{"formula": "a regular Hf-O bond near the interface of amorphous HfO2 on amorphous SiO2 (model 2)", "case": "0.9 Å into the amorphous HfO2 from interface 1, total charge 0, reaction: among the atoms of Hf-O + H2, a step that breaks Hf-O and H-H and forms Hf-O, Hf-H, Hf-O and O-H", "xc": "r²SCAN+rVV10", "remark": "one path at one site in one model; a more direct path may be much lower; may include a change elsewhere in the stack; not checked against measurements", "energy of the transition state relative to the neutral site alone and H2 in the gas [eV]": 1.74}